Computed values

- non-polar orthorhombic (Pbcn) Hf0.5Zr0.5O2, clamped to the polar phase's (001) plane at -2% biaxial strain, in its own lowest orientation, one quasi-random Hf16Zr16O64 cell: PBEsol (remark: not checked against measurements) energy relative to the polar orthorhombic Pca2_1 film 50.9 meV per formula unit